Compound & Symmetry & System & observed & Functional & Remark & Result \\
\hline
MoCu3 & Pmmn & - & - & mBEEF & doubtful: it includes the strain energy of another functional's geometry & heat of formation 0.37 eV atom⁻¹ \\
Bi2Se3 & P31c & - & Bi2Se3 (R-3m): electron mass 0.155 m_e & HSE06 & - & electron band mass 0.24 m_e \\
Na4CdAs2 & R-3m & - & - & DD-RSH-CAM & - & calculated energy gap 1.38 eV \\
Ag4S3 & No. 141 & - & - & r2SCAN & - & density of electronic states g(E) within roughly 0.4 eV on either side of the Fermi level 0.389 states/eV per atom \\
CdAl4SbAs3Se & No. 6 & biaxially strained by +2.25% in the (100) plane, cell otherwise fixed & - & PET-OMat-S (machine-learned potential) & - & total energy per atom referenced to zero strain 11.03 meV atom⁻¹; mean in-plane stress σ_∥ (positive = tensile) 2.896 GPa \\
Hf4O5 & No. 87 & - & - & PET-OMat-S (machine-learned potential) & - & V/N 11.9 Å3/atom \\
Cs2MgSnS4 & No. 121 & - & - & PET-MAD-S 1.6 (machine-learned potential) & - & second-order elastic constant C44 10.87 GPa; VRH Poisson's ratio 0.256; longitudinal sound velocity v_l (polycrystalline) 3.437 km s⁻¹; transverse acoustic velocity v_T in polycrystalline form 1.969 km s⁻¹; Θ_D (elastic) 209.4 K \\
Ca2OsBiO6 & R-3 & - & - & mBJ & - & calculated energy gap 1.48 eV \\